Calculated properties

With transition-state theory on optB88-vdW//r2SCAN+rVV10, we obtain for the reaction Hf(NEtMe)4 → HfC12H32N4(H)* (in which the surface's O-H bond parts, with what it took from the surface in brackets; Hf(NEtMe)4 = tetrakis(ethylmethylamido)hafnium) at a full inhibitor layer of butanethiol (bound by BuSH + OH* → C4H9S* + H2O; 3.3 per nm²), less one molecule per cell, on amorphous HfO2 film surface with an areal OH density of 6.7/nm² (A = 1.19 nm², P = 10 Pa) (remark: not checked against measurements; from a constrained structure, not a true saddle; one patch of a glass that a learned potential made; the product can fall back, so it assumes a further step that takes 1 s; with estimated vibrations) a log10 of the site-normalised net rate (s⁻¹) at 150 °C, parallel reactions not considered of 3.2, a log10 of the site-normalised net rate (s⁻¹) at 250 °C, parallel reactions not considered of -0.5 and a log10 of the site-normalised net rate (s⁻¹) at 350 °C, parallel reactions not considered of -3.4.